DFT results

[r2SCAN+rVV10] NaCd30MoTe24Se8 (Cmm2): bulk modulus = 43 GPa